First-principles data

1. gaseous FeI(CO), name: carbonyliodoiron: binary-encounter-Bethe (BEB) theory on G0W0 levels//ωB97X-D3(BJ) (remark: not checked against measurements) electron-impact TICS at 10 eV 0.404 Å², electron-impact TICS at 12 eV 1.47 Å², electron-impact TICS at 15 eV 3.09 Å², electron-impact TICS at 20 eV 5.38 Å², electron-impact TICS at 30 eV 8.75 Å², electron-impact TICS at 50 eV 11.4 Å²
2. β-Si3N4(0001) with 6.0 NH2 and 6.0 NH per nm², reaction N-H* + Mg(EtCp)2 → N-Mg(EtCp)* + EtCpH (first ligand exchange), 1.50 nm² cell: HSE06-D3(BJ)//r²SCAN+rVV10 (remark: not checked against measurements; a ligand has slipped in that state) binding energy of the reactant to the surface (negative if bound) -0.93 eV
3. amorphous InGaZnO4 surface with OH at an areal density of 6.9 nm⁻², Zn atom (bonded to 2 C, and to O of the surface) of intact adsorbed ZnEt2, areal coverage of 0.43 per square nanometer: PBEsol ΔSCF on r²SCAN+rVV10 geometries (remark: its lab check passed, but had no case like this; one small patch, and a learned potential made the glass; the surface is metastable, as it has a lower form) Zn 2p3/2 binding energy shift relative to the substrate peak 0.58 eV
4. hydroxylated α-Al2O3(0001), with 15.3 bridging OH per nm², ordered monolayer of the silanetriol C11H27NO3Si (O-H* + R-Si(OH)3 → O-Si(OH)2R* + H2O, R = 11-aminoundecyl): optB88-vdW on rev-vdW-DF2 geometries (remark: not checked against measurements; the silanes aren't cross-linked; a small difference, which magnifies errors) incremental reaction energy per added molecule (3.41 → 5.11 nm⁻², negative if exothermic) -0.5 eV
5. process *cyclo-C5H5 → *CHCHCHCHCH on the Pt(111) facet: rev-vdW-DF2 (remark: this method missed its lab check) activation energy from the adsorbed reactant 1.44 eV
6. Cu (Fm-3m), solute Ga on the (111) surface, unreconstructed, with the A step (close-packed, with a square microfacet), on the vicinal (557) surface with terraces 12.4 Å wide, one Ga per 7.6 Å of step, relative to Ga in place of a top-layer Cu atom in the terrace's middle: RPBE on rescaled PBEsol geometries (remark: not checked against measurements; sensitive to the k-mesh) site energy of the solute embedded in the step edge in place of one copper atom -0.02 eV, site energy of the solute embedded in the lower terrace in place of a top-layer copper atom at the step foot 0.14 eV, energy of the adatom site at the step, with the extra Cu atom at its bulk chemical potential 0.16 eV, site energy as a terrace adatom (extra Cu atom referenced to the bulk) 0.68 eV
7. CH3CNCH2* → CH3CNCH* + H* on Co/Si-terminated CoSi2(110): RPBE//rev-vdW-DF2 activation energy from the adsorbed reactant 1.08 eV
8. rutile (TiO2), rhenium atom occupying a titanium lattice site, net magnetization 2 μB (q = +1), 3 μB (q = 0), metastable geometry for q = +1: HISS (remark: the carrier changes its orbital on the way; depends on the cell's size; such barriers missed their lab check, and real ones can be far lower) classical electron-capture energy barrier from the crossing of the configuration-coordinate curves, initial charge +1 0.08 eV, Marcus barrier for conduction-band electron capture by the +1 charge state 0.07 eV
9. atomic Br adsorbed on Mo(321) precovered with 6.3 Br per nm², 1.11 nm² cell: r²SCAN+rVV10//rev-vdW-DF2 (remark: the same calculation in rev-vdW-DF2 missed its lab check on clean surfaces) E_ad (negative = bound) -3.46 eV, weakening of adsorption relative to the clean surface (positive if weaker) 1.01 eV
10. aqueous cleavage of the Ge-O bond of GeH2(GeH3)-OH (a cluster model of germanium) by acid hydrolysis with H3O⁺, associative attack at 1 molar etchant, with 3 more water molecules included explicitly: ωB97M-V/SMD//B3LYP-D4 (remark: this method missed its lab check; rough, as its top isn't a saddle) gas-phase electronic component of the free-energy barrier at 25 °C -35.3 kJ mol⁻¹, contribution of implicit solvation to the free energy of activation at 25 °C 4.3 kJ mol⁻¹, zero-point vibrational energy (ZPVE) contribution to the Gibbs energy of activation at 25 °C 7.6 kJ mol⁻¹, thermal contribution to the activation enthalpy (excluding zero-point energy) at 25 °C 0.0 kJ mol⁻¹, ΔG‡ − ΔH‡ at 25 °C (entropic term, −TΔS‡) 51.6 kJ mol⁻¹
11. α-cristobalite SiO2(101) with 4.9 single silanols per nm², reaction O-Cu(acac)* + N2H4 → O-Cu(NHNH2)* + Hacac (co-reactant's ligand exchange; following O-H* + Cu(acac)2 → O-Cu(acac)* + Hacac; the grafted Cu is bonded to one O of the surface), 1.63 nm² cell: HSE06-D3(BJ)//r²SCAN+rVV10 with a ωB97M-V cluster correction (remark: not checked against measurements) E_ads of the unreacted molecule (negative = bound) -1.38 eV, ΔE_rxn from the separated reactants to the separated products 0.63 eV, energy of the adsorbed products relative to the separated reactants, before desorption 0.47 eV, desorption energy of the gas-phase product 0.16 eV
12. clean GaAs(110) surface, surface As atom (bonded to 3 Ga and As; 0.2 Å below the adsorbate-free surface's top heavy atom) beside reacted SF6 (split into F3S (with no bond to the surface) and 3 × F (on Ga)), areal coverage of 0.74 per square nanometer: r²SCAN ΔSCF on r²SCAN+rVV10 geometries (remark: its lab check passed, but had no case like this; other products may be lower) As 3d5/2 binding energy shift relative to the substrate peak 0.27 eV, initial-state As 3d5/2 chemical shift referenced to the substrate signal 0.25 eV, final-state (screening) contribution to the As 3d5/2 binding energy shift from the substrate line 0.02 eV